First-principles data

1. InGaZnO4 (amorphous, low density, 4.75 g/cm³), Ga atom (bonded to 4 O; 3.83 Å from the defect) at interstitial H (charge -1; as H on metal; nearest metals In at 1.7 Å, Zn at 2.8 Å, Ga at 3.6 Å and Ga at 3.8 Å): r²SCAN (remark: such values missed their lab check; a learned potential made the glass; usually not the lowest form at this charge) ⁷¹Ga QCC (C_Q) -9.8 MHz, asymmetry parameter η of the electric field gradient tensor 0.64